Simulation summary

At the optB88-vdW//rev-vdW-DF2 level, the reaction Mo(Cp)* + H* → Mo* + CpH* on Si-terminated hexagonal MoSi2(10-11) (remark: this method puts whole depositions too far uphill) shows an energy of reaction with all species adsorbed separately of 1.81 eV.